## In₂Ga₂Se₃Te in R3m
SevenNet-l3i5+D3(BJ) (machine-learned potential) results
ΔEf: -0.45 eV atom⁻¹